First-principles data

Q: What does OFR2 give for CoNi3Te8 (R-3) (remark: doubtful: it includes the strain energy of another functional's geometry)?
A: The formation energy from the elements is -0.2 eV/atom.